DFT results

ordered Al2CSe0.5S0.5 (I-4, tetragonal) by r2SCAN => formation energy -0.6 eV/atom